We ran HSE06 hybrid DFT on a La_{Zr} center in monoclinic ordered Hf0.5Zr0.5O2 in No. 7 (long-range-ordered alloy) (remark: the host may rearrange around La_Zr(+1)) and found that its total magnetization for charge state q = +1 is 2 Bohr magnetons. When a nearest-neighbor V_{Al}–F_{O} pair in rhombohedral LAO in No. 167 is calculated with HSE06 hybrid DFT, the total magnetization for charge state q = -2 is 0 Bohr magnetons. When Hf on Ge's site next to Hf on Ge's site in alpha-quartz GeO2 in P3121 is calculated with HSE06 hybrid DFT, the total magnetization for charge state q = +1 is 1 Bohr magnetons and the total magnetization for charge state q = 0 is 0 Bohr magnetons. When a nearest-neighbor V_{Hf}–S_{O} pair in monoclinic hafnia in No. 14 is calculated with HSE06 hybrid DFT (remark: S_O–v_Hf(0) can rearrange into a lower defect; S_O–v_Hf can rearrange into a lower defect), the total magnetization for charge state q = 0 is 0 Bohr magnetons. We ran HSE06 hybrid DFT on a nearest-neighbor V_{Zr}–Si_{Zr} pair in monoclinic zirconium dioxide in No. 14 (remark: the host may rearrange around Si_Zr–v_Zr(0); another spin is within 0.1 eV) and found that its total magnetization for charge state q = 0 is 0 Bohr magnetons. We ran HSE06 hybrid DFT on a nearest-neighbor V_{Mo}–V_{Mo} pair in molybdenite (molybdenum disulphide) in No. 194 (remark: v_Mo–v_Mo can rearrange into a lower defect) and found that its total magnetization for charge state q = -2 is 0 Bohr magnetons. We ran HSE06 hybrid DFT on a nearest-neighbor Y_{Al}–Y_{Al} pair in wurtzite aluminum nitride in No. 186 and found that its total magnetization for charge state q = +1 is 1 Bohr magnetons, its total magnetization for charge state q = 0 is 0 Bohr magnetons and its total magnetization for charge state q = -1 is 1 Bohr magnetons. We ran HSE06 hybrid DFT on a nearest-neighbor Zn_{Ga}–Fe_{Ga} pair in beta-gallium(III) oxide and found that its total magnetization for charge state q = 0 is 4 Bohr magnetons and its total magnetization for charge state q = -1 is 5 Bohr magnetons.